Computed values

DFT-r2SCAN predicts that Na4BrCl3 (space group Amm2) has a m_e* of 0.48 mₑ.